{"compound": "MgCuP", "space_group": "F-43m", "method": "PET-OMAD-S (machine-learned potential)", "incompressibility [GPa]": 87}
{"compound": "CdS3SeZn3", "space_group": "R3m", "method": "SevenNet-l3i5 (machine-learned potential)", "incompressibility [GPa]": 61}
{"compound": "CsIrTe2", "space_group": "R-3m", "method": "PBEsol", "incompressibility [GPa]": 50}
{"compound": "O8Si3Ti", "space_group": "Cmmm", "method": "r2SCAN", "incompressibility [GPa]": 288}
{"compound": "Ge4SnTe5", "space_group": "Immm", "method": "PBEsol", "incompressibility [GPa]": 53}
{"compound": "AlGaO6W", "space_group": "P-31c", "method": "BEEF-vdW", "incompressibility [GPa]": 177}
{"compound": "BaSn3Zn2", "space_group": "P6/mmm", "method": "PBEsol", "incompressibility [GPa]": 47}
{"compound": "Ga2Li2S3Se", "space_group": "C2", "method": "PET-OMat-S+D3(BJ) (machine-learned potential)", "incompressibility [GPa]": 47}
{"compound": "B2NP", "space_group": "P-4m2", "method": "PBEsol", "incompressibility [GPa]": 232}
{"compound": "GeMo2Si3", "space_group": "C2", "method": "PBEsol", "incompressibility [GPa]": 206}
{"compound": "Al2BOs2Y", "space_group": "P4/mmm", "method": "r2SCAN", "incompressibility [GPa]": 172}
{"compound": "Hf3STe5", "space_group": "P3m1", "method": "r2SCAN+rVV10", "incompressibility [GPa]": 28}
{"compound": "Ca4GeSi", "space_group": "R-3m", "method": "PBEsol", "incompressibility [GPa]": 38}
{"compound": "Ag2Cu3Ir", "space_group": "P2/m", "method": "PBEsol", "incompressibility [GPa]": 175}
{"compound": "Br2HLa", "space_group": "R3m", "method": "rVV10", "incompressibility [GPa]": 28}
{"compound": "Nb2TaZr", "space_group": "Fm-3m", "method": "PBEsol", "incompressibility [GPa]": 161}
{"compound": "GeHfNZr", "space_group": "P-6m2", "method": "PBEsol", "incompressibility [GPa]": 175}
{"compound": "ZrIrLiAl", "space_group": "F-43m", "method": "HSE12s", "incompressibility [GPa]": 151}
{"compound": "Al7AuLa2", "space_group": "P4mm", "method": "PET-OMAD-S (machine-learned potential)", "incompressibility [GPa]": 75}
{"compound": "AlGeNi5", "space_group": "P4/mmm", "method": "PBEsol", "incompressibility [GPa]": 167}
{"compound": "AgI6InNaY", "space_group": "R3", "method": "PBEsol", "incompressibility [GPa]": 18}
{"compound": "RhScZn4", "space_group": "F-43m", "method": "BLYP", "incompressibility [GPa]": 102}
{"compound": "CdMgO4Zn2", "space_group": "R3m", "method": "SevenNet-l3i5 (machine-learned potential)", "incompressibility [GPa]": 116}
{"compound": "CsBaCO3F", "space_group": "P-6m2", "method": "SevenNet-0 (machine-learned potential)", "incompressibility [GPa]": 34}